r2SCAN meta-GGA run on Ti5Rh4Cu in P4/mmm, No. 123 finished: net spin moment = 0.00 μ_B/atom
r²SCAN+U run on CaFeGaO4 in Cmcm, No. 63 finished: modulus of rigidity = 37.6 GPa, Young's modulus (Y) = 102 GPa, Poisson's ratio = 0.36, mass density = 4.20 g cm⁻³, bulk modulus B = 118 GPa, Ranganathan–Ostoja-Starzewski anisotropy index = 3.0
r2SCAN meta-GGA run on Ag6AuIn in P-6m2, No. 187 finished: perceptual lightness L* = 94, CIELAB a* (+ red, − green) = 0.00, b* = 9, C* value in CIELAB color space = 9
r²SCAN+U run on KPu2Br6 in P-31m, No. 162 finished: saturation magnetisation μ_0M_s = 0.36 T
r2SCAN meta-GGA run on V6FeAl in Pm-3 finished: interband ε2 at 0.5 eV = 110, interband ε2 at 0.75 eV = 91, interband ε2 at 1 eV = 71, interband ε2 at 1.25 eV = 59, interband ε2 at 1.5 eV = 46, interband ε2 at 2 eV = 30
r2SCAN meta-GGA run on Hf2Ni2Ir4B in I4/mmm, No. 139 finished: perceptual lightness L* = 79, CIELAB a* (+ red, − green) = -2, b* = 1, C* value in CIELAB color space = 2
r²SCAN+U run on Sr2NiPoO6 in C2/m, No. 12 finished: net spin moment = 0.00 μ_B/atom
r2SCAN meta-GGA run on La2Ru3Si in R-3m finished: average volume per atom = 18.4 Å3/atom
r2SCAN meta-GGA run on HfCu8In3 in R3m, No. 160 finished: mean atoms-in-molecules (AIM) charge on Hf = 1.58 e, mean atoms-in-molecules (AIM) charge on Cu = -0.29 e, mean atoms-in-molecules (AIM) charge on In = 0.25 e
r²SCAN+U run on AcAl2CrO6 in C2/c, No. 15 finished: calculated energy band gap = 3.12 eV
r2SCAN meta-GGA run on Gd4Al4O11 in P1, No. 1 finished: number of electrons in occupied 2p states per O atom = 5.0, centre of gravity of the occupied O 2p states with respect to the top of the valence band = -5.72 eV
r²SCAN+rVV10 run on K2La2PaSe6 in C2/m, No. 12 finished: number of electrons in occupied 3p states per K atom = 6.0, centre of gravity of the occupied K 3p states with respect to the top of the valence band = -14.57 eV, number of electrons in occupied 5d states per La atom = 1.7, number of electrons in occupied 4f states per La atom = 0.2, centre of gravity of the occupied La 4f states with respect to the top of the valence band = -2.34 eV, number of electrons in occupied 6d states per Pa atom = 2.4